We ran PBEsol+U on ZnTiO3 (zinc metatitanate) [#148] (R-3 order with 38% unlike pairs) (remark: doubtful: it includes the strain energy of another functional's geometry) and found that its energy per atom referenced to the R-3-ordered phase with 25% unlike pairs is 43.33 meV/atom.